| Formula | Space group | System | Method | Remark | Result |
|---|---|---|---|---|---|
| ScTiGeN | P$\bar{3}$m1 | - | DFT (r2SCAN) | - | DOS near E$_F$ (about ±0.2 eV) 0.519 states/eV per atom; G$_{VRH}$ 84.66 GPa; polycrystalline Young's modulus (Hill) 212.6 GPa; C11 226.4 GPa; C12 77.17 GPa; C13 109.2 GPa |
| Pd$_2$NiSiGe$_2$ | P$\bar{4}$m2 | - | SCAN | - | DOS near E$_F$ (about ±0.2 eV) 0.291 states/eV per atom |
| Y$_4$GeBiSe$_2$ | Imma | Imma configuration, 62% heteroatomic pairs | GAM | doubtful: it includes the strain energy of another functional's geometry | formation energy from the elements -0.76 eV/atom |
| K$_2$In$_2$S$_3$Te | C2 | +2% equibiaxial strain in (010), other strain components zero | DFT (r2SCAN) | - | strain energy 3.993 meV atom⁻¹; mean in-plane stress σ$_∥$ (positive = tensile) 1.018 GPa |